| Formula | Symmetry | Case | Theory | Remark | Result |
|---|---|---|---|---|---|
| AlH2(N,N'-dimethylacetamidinate) adsorbed on Cu(111) | - | Me-amd: N,N'-dimethylacetamidinate | rev-vdW-DF2 | this method missed its lab check; some starts fell apart, so it may be short-lived | ΔE_ads (negative for stable adsorption) -1.17 eV; formation energy (reference phases: Al(s), CH4(g), NH3(g), H2(g)) 2.93 eV |
| clean TiN(100) surface | - | I atom (bonded to Ti of the surface) of reacted SiI4 (split into I3Si (on Ti) and I (on Ti)), surface coverage 0.86 nm⁻² | r2SCAN ΔSCF on r2SCAN+rVV10 geometries | not checked against measurements; other products may be lower | I 3d5/2 BE shift (after adding the work function of the surface without adsorbates, reference: I attached to Si in SiI4 vapor) -4.87 eV; I 3d5/2 BE shift, initial-state part (adsorbate-free surface WF added, reference: I bonded to Si in gas-phase SiI4) -3.01 eV; I 3d5/2 BE shift due to final-state effects, referenced to I bound to Si in SiI4 vapor (WF of the adsorbate-free surface added to the BE) -1.86 eV |
| Pd_3 on bare Ge(100)-p(2×2) with tilted (buckled) dimers | - | minimum-energy geometry found, adsorbate–surface reaction allowed | r2SCAN+rVV10 | this method missed its lab check; an atom lies within the surface; the lowest form lies wholly beneath the top layer; it reacts with the surface, and a lower structure may well be missing; this method wrongly makes the bulk metal magnetic | formation energy per atom with respect to bulk metal 0.04 eV |
| amorphous gallium zinc oxide with an atomic Ga:Zn ratio of 1:2 | - | O atom (neighbours Ga at 1.86 Å (which has 4 O), Zn at 2.01 Å (3 O), Zn at 2.05 Å (4 O), Zn at 2.15 Å (4 O); 2.57 Å from the defect) at an O vacancy with one H 3.9 Å away (charge -1; as H on metal; the missing O was bonded to 1 Ga and 3 Zn; the metals nearest to the vacant site are Zn at 1.5 Å, Zn at 1.6 Å, Zn at 1.8 Å, Zn at 2.0 Å and Zn at 3.3 Å) | HSE06 on r2SCAN geometries | such values missed their lab check; a learned potential made the glass; metals trap two of the electrons, and in HSE06 such forms are almost never as stable as charge +1 | C_Q (e²qQ/h) of ¹⁷O -2.65 MHz; EFG asymmetry parameter η 0.23 |
| reaction of HfCl4 with HBr to form HfBrCl3 and HCl in the gas phase | - | - | PW6B95-D3(BJ)//ωB97X-D3(BJ) | the same calculation in ωB97M-V missed its lab check on transition metals' reaction enthalpies | ΔrH(298 K) 0.9 kJ/mol |
| a shorted capacitor of wurtzite Al0.67Sc0.33N (0001) on Pt(111) and under Au(111) | - | 8 cation planes thick, ordered alloy with zigzag chains of the rarer cation, fcc Pt and fcc Au strained to fit the film, abrupt single-domain model, polarized toward the top interface, planes counted from the interface that the polarization points away from | r2SCAN+rVV10 | not checked against measurements | PDOS of cation plane 1 at the Fermi level 0.022 per eV per cation; PDOS of cation plane 2 at the Fermi level 0.0032 per eV per cation; PDOS of cation plane 3 at the Fermi level 0.00038 per eV per cation; PDOS of cation plane 4 at the Fermi level 9.2e-05 per eV per cation; PDOS of cation plane 5 at the Fermi level 0.00016 per eV per cation; PDOS of cation plane 6 at the Fermi level 0.00065 per eV per cation |
| bare β-Ga2O3(010) | - | Cl atom (bonded to Hf, and to Ga of the surface) of intact adsorbed HfCl4, coverage 0.73 per nm² | PBEsol ΔSCF on r2SCAN+rVV10 geometries | not checked against measurements; the surface is metastable, as it has a lower form; at best metastable, as a reacted form is lower; a bond of the surface opens | Cl 2p3/2 core-level shift (CLS) from the line of Cl bound to Hf in gas-phase HfCl4 -0.87 eV |
| reaction of Hf(OH)3F with H2O to form Hf(OH)4 and HF in the gas phase | - | - | transition-state theory with Eckart tunneling on r2SCAN-D4//ωB97X-D3(BJ) | the same calculation in ωB97M-V missed its lab check on rates | decadic logarithm of the reaction rate constant in cm³ per molecule per second at 100 °C in the high-pressure limit -17.4; decadic logarithm of the reaction rate constant in cm³ per molecule per second at 200 °C in the high-pressure limit -15.6; decadic logarithm of the reaction rate constant in cm³ per molecule per second at 300 °C in the high-pressure limit -14.5; decadic logarithm of the reaction rate constant in cm³ per molecule per second at 400 °C in the high-pressure limit -13.9 |
| Cl-substituted α-quartz SiO2(0001) (9.7 geminal silanols nm⁻² before, 0.7 nm⁻² OH → Cl) | - | recoil ejection of SiCl(OH) from the surface, outward normal recoil of the entire SiCl(OH) group, E = 21.83 eV (2 Si-O bonds to the substrate, Si depth 1.60 Å from the topmost atom), 1.44 nm² lateral cell, 0 K, 1 trajectory, ejected fragment = kicked atoms + ligands carried along − any that split off | r2SCAN molecular dynamics | - | backward pull on the departing fragment at 7.49 fs 8.19 eV/Å; backward pull on the departing fragment at 15.15 fs 9.30 eV/Å; backward pull on the departing fragment at 24.83 fs 8.87 eV/Å; backward pull on the departing fragment at 35.63 fs 7.67 eV/Å; backward pull on the departing fragment at 50.92 fs 1.41 eV/Å; backward pull on the departing fragment at 68.92 fs 2.94 eV/Å |
| W | #229 | ordered alloy formed by replacing 1 out of every 16 W atoms with Sc, W15Sc cell in Pm-3m, no net charge, uniaxial-stress tension in [100], other stress components zero | DFT-r2SCAN | - | spacing of the W-W neighbours stretched most by the load at 0% strain in tension 3.207 angstrom; spacing of the W-W neighbours stretched most by the load at 1% strain in tension 3.242 angstrom; spacing of the W-W neighbours stretched most by the load at 2.5% strain in tension 3.294 angstrom; spacing of the W-W neighbours stretched most by the load at 5% strain in tension 3.383 angstrom; spacing of the W-W neighbours stretched most by the load at 7.5% strain in tension 3.475 angstrom; spacing of the W-W neighbours stretched most by the load at 10% strain in tension 3.569 angstrom |
| amorphous In-Ga-Zn-O (In:Ga:Zn = 2:3:1) | - | O atom (neighbours In at 2.05 Å (which has 5 O), In at 2.08 Å (6 O), In at 2.13 Å (6 O)), pristine, quenched model 5 | LAK ΔSCF on r2SCAN geometries | not checked against measurements; a learned potential made the glass | O 1s XPS binding energy shift vs. the mean over O atoms in the defect-free film -0.84 eV |
| In substituting for one Ti atom 2.8 Å beneath the Si/Ti-terminated (131) surface of C54 TiSi2 | - | indexed with a < b < c | rev-vdW-DF2 | this method missed its lab check on pure metals | substitutional incorporation energy (In source: gaseous InH3 minus 3/2 H2, Ti sink: crystalline Ti) 1.78 eV; energy change on moving the impurity to this site from an equivalent site 4.6 Å below the surface 0.11 eV |
| MgZnO2 (Pmc21) with Sb on 6.25% of the Mg sites (1.3×10²¹ cm⁻³) | - | ordered alloy, periodic array of neutral dopants, at the undoped r2SCAN lattice, site symmetry m, no spin-orbit coupling | TASK on r2SCAN geometries | not checked against measurements; another form is close in energy, and other methods may prefer it | mean energy of the second-lowest Sb p level in the conduction band (above the valence band edge) 5.94 eV; bottom of the second-lowest Sb p level in the conduction band (above the valence band edge) 5.34 eV; top of the second-lowest Sb p level in the conduction band (above the valence band edge) 6.35 eV; filling of the second-lowest Sb p level in the conduction band 0.0 %; share on Sb of the second-lowest Sb p level in the conduction band 31 % |
| monoclinic (P21/c) Hf0.5Zr0.5O2 with La on 6.25% and Gd on 6.25% of cation sites and compensating vacancies on 3.12% of O sites | - | fully relaxed Hf14Zr14La2Gd2O62 supercell, one special quasi-random structure | DFT-PBEsol | - | εr^S (static, mean) 20.6; lowest principal static κ at fixed strain 17.6; intermediate principal static dielectric constant at constant strain 21.6; largest principal static dielectric constant at fixed strain 22.7 |
| amorphous gallium zinc oxide with an atomic Ga:Zn ratio of 5:1 | - | O atom (bonded to 3 Ga; 2.52 Å from the defect) at interstitial H (charge -1; as a hydroxyl; nearest metals Zn at 2.3 Å, Ga at 2.3 Å, Ga at 2.4 Å, Ga at 2.7 Å and Ga at 3.0 Å) | HSE06 on r2SCAN geometries | such values missed their lab check; a learned potential made the glass; metals trap two of the electrons; includes a lasting rearrangement of the glass | C_Q (e²qQ/h) of ¹⁷O 5.78 MHz |
| the gas-phase dissociation Mo(vtms)(CO)4 → Mo(CO)4 + SiMe3(vinyl) | - | vtms: vinyltrimethylsilane | B2GP-PLYP-D3(BJ)//ωB97X-D3(BJ) | not checked against measurements; a structure keeps a stray imaginary mode | bond cleavage energy at 0 K 1.80 eV |